Computed values

Si5C3 (space group Pm, No. 6), uniaxial strain ε = +2% along [100] / r²SCAN / unit-cell parameter a 5.850 Å / unit cell dimension b 3.163 Å / lattice parameter c 5.895 Å / crystal density 2.846 g/cm3 / mean NN distance 1.848 Å / minimum first-shell distance around Si 1.848 Å
Sc3SnC (space group Pm-3m) / PET-MAD-S 1.6 (machine-learned potential) / isotropic aggregate V_P 6.397 km/s / speed of sound (shear waves, polycrystal) 3.972 km/s / θ_D from the mean sound velocity 493.1 K